Computed values

ordered Mg0.8Zn0.2S0.6Se0.4 in R3m, no. 160, (0001) plane strained biaxially by +1% by DFT-PBEsol → strain energy 1.467 meV/atom, mean in-plane normal stress in the tension-positive convention 1.004 GPa